Computed values

the reaction OOH* → O2* + H* on Ir(111) was studied in r2SCAN+rVV10//rev-vdW-DF2 (remark: not checked against measurements), where its reaction energy (each species adsorbed separately) equals -0.55 eV.

Cl loss from cyclo[C(CH2CH3)(SiCl3)CHCHCHCH]* to the surface, giving cyclo[C(CH2CH3)(SiCl2)CHCHCHCH]* + Cl*, on Ni/Si-terminated NiSi(111) was studied in r2SCAN+rVV10//rev-vdW-DF2 (remark: not checked against measurements), where its reaction energy (each species adsorbed separately) equals -1.27 eV.

The reaction Si-H* + B2H6 → Si-B2H5* + H2 on H/Si(100)-(2×1) at one H per dimer atom (1.18 nm² cell) was studied in HSE06-D3(BJ)//r2SCAN+rVV10 (remark: not checked against measurements; other bonds change too; the gaseous product is hardly bound there), where its reaction energy (from the separated reactants to the adsorbed products) equals 1.00 eV.

Within optB88-vdW//rev-vdW-DF2, conversion of the ring species cyclo[C(CH2CH3)CH2CH2CH2CHCH]* to cyclo[C(CH2CH3)CH2CH2CHCHCH]* with release of H* onto Ru(0001) (remark: not checked against measurements) is found to have a reaction energy (each species adsorbed separately) of -0.16 eV.

Within rev-vdW-DF2, the surface reaction AlH3F(ads) + WOF3(ads) → WHOF3(ads) + AlH2F(ads) on W(110) (remark: this method puts whole depositions too far uphill) is found to have a reaction energy (each species adsorbed separately) of 0.73 eV.

Within optB88-vdW//rev-vdW-DF2, the reaction BF3* → BF2* + F* on Rh(211) (remark: not checked against measurements) is found to have a reaction energy (each species adsorbed separately) of 0.32 eV.

the surface reaction N(CH3)2(ads) + HCOOH(ads) → HN(CH3)2(ads) + HCOO(ads) on Mo(110) was studied in optB88-vdW//rev-vdW-DF2 (remark: not checked against measurements), where its reaction energy (each species adsorbed separately) equals -0.40 eV.

Within r2SCAN+rVV10//rev-vdW-DF2, the reaction cyclo[CH2CHCHCHCHCH]* → C6H6* + H* on Si-terminated Mo3Si(110) (remark: not checked against measurements) is found to have a reaction energy (each species adsorbed separately) of 0.41 eV.

The reaction [C2H5O]* + HfCl4 → Cl* + [C2H5O]HfCl3* at a full inhibitor layer of ethanol (bound by EtOH + OH* → C2H5O* + H2O; 4.5 per nm²) on hydroxylated monoclinic ZrO2(-111), with 4.5 bridging OH per nm² (1.33 nm² cell) was studied in HSE06-D3(BJ)//r2SCAN+rVV10 (remark: not checked against measurements; other bonds change too; the separated products may be too high), where its reaction energy (from the separated reactants to the separated products) equals -0.34 eV.

Within optB88-vdW//r2SCAN+rVV10, the reaction OH* + phenol → OPh* + H2O on amorphous Al2O3 with 7.2 OH per nm² (1.11 nm² cell) (remark: not checked against measurements; one patch of a glass that a learned potential made; the slab has a lower form) is found to have a reaction energy (from the separated reactants to the adsorbed products) of -0.80 eV.

Within r2SCAN+rVV10, the reaction F* + BuSH → SBu* + HF (BuSH = butanethiol) on TiN(111):F (one F in each N site of the next layer to grow) (0.93 nm² cell) (remark: not checked against measurements) is found to have a reaction energy (from the separated reactants to the adsorbed products) of -0.36 eV, a reaction energy (from the separated reactants to the separated products) of -0.01 eV and a desorption energy of the gaseous product of 0.35 eV.

The etch step (*Si)SiF3 + *Ge-F → *Si + *Ge + SiF4(g) (SiF4 leaving, with a neighbour's F; once the site has reacted with 2 F2) on Si0.5Ge0.5(100)(2×1) with one F per dimer atom (at a site where one Si atom starts bonded to F at 1.56, F at 1.59, F at 1.60, Si at 2.34 Å, 1.22 nm² cell) was studied in RPBE//r2SCAN+rVV10 (remark: r2SCAN+rVV10 missed its lab check on desorption; one random arrangement of the alloy), where its reaction energy (to the separated products) equals -1.20 eV and its desorption energy of the gaseous product equals -0.17 eV.

the elementary step *PO → *O + *P on the Al/Ni-terminated (110) surface of NiAl was studied in r2SCAN+rVV10//rev-vdW-DF2 (remark: not checked against measurements), where its reaction energy (each species adsorbed separately) equals -0.99 eV.

Within optB88-vdW//r2SCAN+rVV10, the reaction SiMe3(NMe2) → SiC5H15N(H)* (in which the surface's O-H bond parts, with what it took from the surface in brackets; SiMe3(NMe2) = (dimethylamino)trimethylsilane) on a-Ta2O5 slab with 4.7 surface OH per nm² (1.27 nm² cell) (remark: not checked against measurements; one patch of a glass that a learned potential made; the slab has a lower form) is found to have a reaction energy (from the separated reactants to the adsorbed products) of -1.61 eV.

Al(N(CH3)2)3* + Ti(CH3)Cl3* → Al(N(CH3)2)3Cl* + Ti(CH3)Cl2* on the Al-terminated γ-TiAl(110) surface was studied in r2SCAN+rVV10//rev-vdW-DF2 (remark: this method puts whole depositions too far uphill; the energy of spin polarization is rev-vdW-DF2's; the slab's lower magnetic state isn't used), where its reaction energy (each species adsorbed separately) equals 0.42 eV.

Within RPBE//r2SCAN+rVV10, the etch step *PtO + *O → PtO2(g) (the Pt is an adatom, and takes O from the terrace) on Pt(111) with 3.7 O per nm² on its terrace (1.07 nm² cell) (remark: not checked against measurements; its electronic state is in doubt; the path was followed in a higher electronic state) is found to have a reaction energy (to the adsorbed products, before desorption) of -0.57 eV and a desorption energy of the gaseous product of 0.65 eV.

the reaction chain-C6* → 2 CCC* on Si-terminated IrSi(011) (axes b < a < c) (chain-C6: a chain of bare carbon atoms) was studied in rev-vdW-DF2 (remark: not checked against measurements), where its reaction energy (each species adsorbed separately) equals 0.65 eV.

Within RPBE//r2SCAN+rVV10, the reaction Hthd → thd* + H* (by O-H scission; Hthd = 2,2,6,6-tetramethyl-3,5-heptanedione (enol)) on bare Cu(111) (1.48 nm² cell) (remark: not checked against measurements) is found to have a reaction energy (from the separated reactants to the adsorbed products) of 1.51 eV.

the reaction Ta(N(CH3)2)4(NH)* → Ta(N(CH3)2)4N* + H* on N-terminated ε-TaN(10-11) was studied in r2SCAN+rVV10//rev-vdW-DF2 (remark: this method puts whole depositions too far uphill), where its reaction energy (each species adsorbed separately) equals -1.02 eV.

the surface reaction PH(ads) → H(ads) + P(ads) on hexagonal MoSi2(10-11) with Si termination was studied in r2SCAN+rVV10//rev-vdW-DF2 (remark: not checked against measurements), where its reaction energy (each species adsorbed separately) equals -0.86 eV.

The reaction Hf(NEtMe)4 → Hf(NEtMe)3* + NEtMe* (with further changes of bonds; Hf(NEtMe)4 = tetrakis(ethylmethylamido)hafnium) on Cu2O(100) with 5.6×10¹⁴ cm⁻² bridging OH (copper native oxide model) (1.43 nm² cell) was studied in r2SCAN+rVV10 (remark: not checked against measurements; other bonds change too), where its reaction energy (from the separated reactants to the adsorbed products, with the surface annealed) equals -2.48 eV.

the cyclo[C(CH2CH3)(SiCl)CHCHCHCH](ad) → C2H5C5H4(ad) + SiCl(ad) step on the mixed Ru/Si termination of CsCl-type RuSi(110) was studied in optB88-vdW//rev-vdW-DF2 (remark: not checked against measurements), where its reaction energy (each species adsorbed separately) equals 0.13 eV.

The etch step (*O)3Sn(OH) + HF(g) + H2O(g) → (*O)3SnF + H2O(g) + H2O(g) (HF replacing OH, with H2O as the proton's relay; Sn in place of the reacting Si atom) on (101) surface of α-cristobalite SiO2 with a single-silanol density of 4.9 nm⁻² (1.63 nm² cell) was studied in HSE06-D3(BJ)//r2SCAN+rVV10 (remark: not checked against measurements), where its reaction energy (from the separated reactants to the separated products) equals -0.09 eV, its reaction energy (from the separated reactants to the adsorbed products, before desorption) equals -1.40 eV and its desorption energy of both gaseous products equals 1.31 eV.

Within ωB97M-V//r2SCAN+rVV10, the reaction N-H* + Ru(tmm)(CO)3 → N-Ru(CO)3(tmm·H)* (Ru(tmm)(CO)3 = tricarbonyl(trimethylenemethane)ruthenium) at a full inhibitor layer of benzotriazole (bound by benzotriazole + NH2* → C6H4N3* + NH3; 3.4 per nm²), less one molecule per cell, on a-Si3N4 slab terminated by NH2 (4.3 nm⁻²) and NH (4.3 nm⁻²) (1.16 nm² cell) (remark: not checked against measurements; its edge-sharing tetrahedra may be unusually reactive; one patch of a glass that a learned potential made; the slab has a lower form) is found to have a reaction energy (from the separated reactants to the adsorbed products) of 0.22 eV.

The reaction N-H* + MoO2Br2 → N-MoO2Br* + HBr on NH2/NH3-terminated AlN(0001), with NH2 on 3/4 and NH3 on 1/4 of the topmost Al atoms (1.00 nm² cell) was studied in rev-vdW-DF2//r2SCAN+rVV10 (remark: not checked against measurements; the polar slab has an unscreened field), where its reaction energy (from the separated reactants to the separated products) equals 0.35 eV.

Within r2SCAN+rVV10//rev-vdW-DF2, the decomposition of chemisorbed or physisorbed SiHF2 to surface-bound SiF2 and H on Co/Si-terminated CoSi2(110) (remark: not checked against measurements) is found to have a reaction energy (each species adsorbed separately) of 0.02 eV.

The reaction CBr4(g) → CBr3* + Br* (dissociative adsorption; CBr3 goes to the As atom and Br to the Ga atom) at two bonded surface atoms (bare Ga and bare As) on clean GaAs(111)A-2×2 (1.66 nm² cell) was studied in r2SCAN+rVV10 (remark: not checked against measurements; other bonds change too), where its reaction energy (from the separated reactants to the product) equals -1.82 eV.

The ligand transfer F* + GeCl4 → Cl* + GeFCl3, which hands Cl to a top Ga atom (originally bonded to 3 F and 2 O) on fluorinated β-Ga2O3(010) with 11.6 F/nm² (1.37 nm² cell) was studied in ωB97M-V//r2SCAN+rVV10 (remark: not checked against measurements; the ligand ends on another atom; the surface is metastable, as it has a lower form), where its reaction energy (from the separated reactants to the separated products) equals -0.27 eV and its desorption energy of the gaseous product equals 0.33 eV.

Within optB88-vdW//rev-vdW-DF2, the reaction HBr* → Br* + H* on Mo/N-terminated β-Mo2N(001) (remark: not checked against measurements) is found to have a reaction energy (each species adsorbed separately) of -2.15 eV.

The reaction O-H* + WF6 → O-WF5* + HF on amorphous HfO2 with 6.7 OH per nm² (1.19 nm² cell) was studied in ωB97M-V//r2SCAN+rVV10 (remark: not checked against measurements; one patch of a glass that a learned potential made), where its reaction energy (from the separated reactants to the adsorbed products) equals -1.65 eV, its reaction energy (from the separated reactants to the separated products) equals -1.00 eV and its desorption energy of the gaseous product equals 0.65 eV.

the reaction Ti(N(CH3)2)* → Ti* + N(CH3)2* on Si-terminated C49-TiSi2(021) (axes a < c < b) was studied in r2SCAN+rVV10//rev-vdW-DF2 (remark: this method puts whole depositions too far uphill), where its reaction energy (each species adsorbed separately) equals 0.20 eV.

the elementary step CH3CCH* → CH3CC* + H* on the Si-terminated (011) surface of MnP-type RhSi (axes b < a < c) was studied in r2SCAN+rVV10//rev-vdW-DF2 (remark: not checked against measurements), where its reaction energy (each species adsorbed separately) equals 0.57 eV.